When ordered ZnS<sub>0.75</sub>Se<sub>0.25</sub> (space group P3m1, #156) is calculated with DFT (PBEsol), the static k value is 9.